4H-carborundum (No. 186), defect pair of Ga substituting for Si and vanadium substituting for Si, 4H polytype, charge -1, spin 1/2, on the hexagonal site of Si and the quasi-cubic site of Si, about Cs symmetry, nucleus: Si with 4 C at 1.85 to 1.90 Å, 3.11 Å from the atom with the most spin, mean of 2 alike
functional: DFT-HSE06
remark: the isotropic part lacks core polarization
²⁹Si isotropic hyperfine coupling constant: -22.5 MHz
anisotropic part b of the silicon-29 hyperfine interaction (where A∥ = a + 2b): -1.66 MHz

elemental silicon, Sn-Te pair (Sn_{Si}–Te_{Si}), charge +1, spin 1/2, about C3v symmetry, nucleus: Si with 4 Si at 2.35 to 2.36 Å, 4.49 Å from the atom with the most spin, mean of 3 alike
functional: r2SCAN on HSE06 geometries
remark: probably depends on the cell's size; the isotropic part lacks core polarization
²⁹Si isotropic hyperfine coupling constant: -13.4 MHz
anisotropic part b of the silicon-29 hyperfine interaction (where A∥ = a + 2b): -0.15 MHz

amorphous In-Zn oxide (In:Zn = 1:2), In atom (bonded to 5 O; to 6 O without the defect; 3.77 Å from the defect) at interstitial H (charge -1; as a hydroxyl; nearest metals Zn at 2.2 Å, Zn at 2.4 Å, Zn at 2.5 Å, In at 2.7 Å and In at 2.7 Å)
functional: DFT-r2SCAN
remark: not checked against measurements; a learned potential made the glass; metals trap two of the electrons, and in HSE06 such forms are almost never as stable as charge +1; includes a lasting rearrangement of the glass; without the cell's charged background, about 0.2 eV higher per unit of positive charge; with the core hole its sign may differ
ΔE_B(In 1s, initial state) with respect to the pristine-film In average: 0.34 eV
initial-state indium 1s core-electron binding energy minus that of the same atom without the defect: 0.45 eV

clean TiN(100) surface, C atom (bonded to H and 2 C, and to Ti of the surface) of intact adsorbed MgCp2, at a coverage of 0.86/nm²
functional: r2SCAN ΔSCF on r2SCAN+rVV10 geometries
remark: not checked against measurements; partly dissociated, with a bond stretched by over 18%
core-level C 1s binding-energy shift (relative to C bonded to H, 2 C and Mg in gaseous MgCp2, after adding the adsorbate-free surface's work function): -2.41 eV
initial-state part of the C 1s shift (relative to C bonded to H, 2 C and Mg in gaseous MgCp2, after adding the adsorbate-free surface's work function): -0.31 eV
final-state (screening) part of the C 1s shift (relative to C bonded to H, 2 C and Mg in gaseous MgCp2, after adding the adsorbate-free surface's work function): -2.10 eV

Mg substituting for Si at the coincidence interface of Si-terminated CoSi₂(111) with two sheets of graphene, area per solute 1.10 nm², commensurate at 3:7 surface cells, twist angle of 10.9°, in-plane strains of 0.1% and 0.1% in the graphene
functional: r2SCAN+rVV10
remark: not checked against measurements; an idealized interface, with no sites tried inside the graphene
segregation energy at the most stable site, relative to a substitutional site in bulk CoSi₂ (negative = favorable segregation): -1.33 eV

monoclinic zirconium oxide, C substituting for O (C_{O}), O site surrounded by 3 Zr atoms averaging 2.09 Å away, m_tot(q = +6) = 0 μB, m_tot(q = +5) = 1 μB
functional: DFT-HSE06
remark: it has rearranged away from the named sites; one charge is never the lowest (negative U); an unsure charge correction; the host also self-traps holes; such barriers missed their lab check, and real ones can be far lower
height of the crossing point above the initial-state minimum in the configuration coordinate diagram, hole capture at q = +5: 0.12 eV
Marcus barrier height for hole trapping at the defect with charge +5: 0.23 eV

rutile stannic oxide (No. 136), vanadium substituting for Sn, spin state with total moment 1 μB for defect charge 0 and 2 μB for defect charge -1
functional: HISS
remark: such barriers missed their lab check, and real ones can be far lower
classical activation energy for electron capture at charge 0, from the CC diagram: 0.01 eV
ΔE_b for e⁻ capture (Marcus), initial charge state 0: 0.01 eV
height of the crossing point above the initial-state minimum in the configuration coordinate diagram, hole capture at q = -1: 0.97 eV
Marcus barrier height for hole trapping at the defect with charge -1: 0.91 eV

monoclinic HfO2(001) between Ti3AlC(001) electrodes, Ti atom (bonded to 1 C at 2.23 Å, 1 N at 2.23 Å, 3 Al at 2.68 to 2.94 Å and 1 Hf at 3.20 Å; bonded to the added N; in the electrode's outer plane) at N on O's site (1.7 Å into the monoclinic HfO2(001) from the electrode's outer plane) in a stack
functional: DFT-r2SCAN
remark: one small model of the interface; atoms move off their sites; the stack's own moments are left out
Ti Bader charge (ground state): 1.07 e